Computed values

At the the study of doping limits (r²SCAN+rVV10, against HSE06's band edges) level, Sc2SnTe4 (space group Pnma) shows a p-type doping limit above the valence-band top of -0.07 eV and a n-type doping limit below the conduction-band bottom of 0.48 eV.

According to the study of doping limits (r²SCAN, against HSE06's band edges), SnInRh$_{3}$Se$_{2}$ (space group R$\bar{3}$m, #166) has a p-type doping limit above the valence-band top of -0.25 eV and a n-type doping limit below the conduction-band bottom of 0.14 eV.